[DFT-r2SCAN] rutile NbO2 (P42/mnm), at 8 GPa: density of states N(E) averaged over approximately EF ± 0.2 eV = 0.425 states/eV per atom
[DFT (LDA)] ZrPtSiP (P4/nmm): density of states N(E) averaged over approximately EF ± 0.2 eV = 0.428 states/eV per atom
[DFT (LDA)] ordered In0.6Ga0.4Sb (R3m), -3% biaxial strain in the (0001) plane: density of states N(E) averaged over approximately EF ± 0.2 eV = 0.037 states/eV per atom, strain energy Es = 18.95 meV atom⁻¹, average in-plane stress (σxx + σyy)/2 (tensile > 0) = -3.379 GPa
[DFT (LDA)] intermetallic AgIn (Pm): density of states N(E) averaged over approximately EF ± 0.2 eV = 0.306 states/eV per atom
[DFT (LDA)] TaMoSe2Te2 (P-6m2): density of states N(E) averaged over approximately EF ± 0.2 eV = 0.784 states/eV per atom
[DFT-PBEsol] Ga4NAs3 (P3m1): density of states N(E) averaged over approximately EF ± 0.2 eV = 0.084 states/eV per atom
[DFT-r2SCAN] HfZrTi2N4 (hafnium zirconium titanium nitride) (Cmmm), +4.5% biaxial strain in the (001) plane, other dimensions held: density of states N(E) averaged over approximately EF ± 0.2 eV = 0.484 states/eV per atom, strain energy Es = 80.99 meV atom⁻¹, average in-plane stress (σxx + σyy)/2 (tensile > 0) = 24.33 GPa
[DFT-PBE] Co3PtGeSi3 (R3), -0.75% biaxial strain in the (11-20) plane: density of states N(E) averaged over approximately EF ± 0.2 eV = 0.455 states/eV per atom, strain energy Es = 1.323 meV atom⁻¹, average in-plane stress (σxx + σyy)/2 (tensile > 0) = -2.279 GPa
[DFT-PBE] HfPtS2Te2, isolated sheet, +0.75% uniaxial strain along a shortest lattice vector (remark: doubtful): density of states N(E) averaged over approximately EF ± 0.2 eV = 0.284 states/eV per atom
[vdW-DF-C09] intermetallic Ag4CuPdIn2 (Pmm2): density of states N(E) averaged over approximately EF ± 0.2 eV = 0.316 states/eV per atom
[DFT-PBE] MoNiSi4 (molybdenum nickel silicide) (R-3m), at 2.5 GPa (remark: doubtful): density of states N(E) averaged over approximately EF ± 0.2 eV = 0.281 states/eV per atom
[DFT (LDA)] InGaSe2Te (R3m), at 3 GPa: density of states N(E) averaged over approximately EF ± 0.2 eV = 0.268 states/eV per atom